DFT results

When Sr2ZnSiC6 (P-6m2) is calculated with r2SCAN, for the best-conducting or the mean polarisation, the energy of the lowest plasmon for the best-conducting or the mean polarisation is 8.00 eV.

When PtTe (R-3m) is calculated with r2SCAN, for the best-conducting or the mean polarisation, the energy of the lowest plasmon for the best-conducting or the mean polarisation is 15.04 eV.